Calculated properties

a-InGaZnO₄ at a low density of 5.53 g/cm³, Zn atom (bonded to 4 O; 3.84 Å from the defect) at an O vacancy holding one H (charge +1; as H on metal; the missing O was bonded to 2 In and 1 Ga; nearest metals In at 2.1 Å, In at 2.2 Å, Ga at 2.9 Å, Zn at 3.8 Å and Zn at 4.1 Å) by r2SCAN (remark: not checked against measurements; a learned potential made the glass; without the cell's charged background, about 0.2 eV higher per unit of positive charge; with the core hole its sign may differ) → initial-state Zn 1s core-level binding energy shift relative to the Zn average in the defect-free film -0.33 eV, initial-state ΔBE(Zn 1s) vs. the same atom without the defect -0.01 eV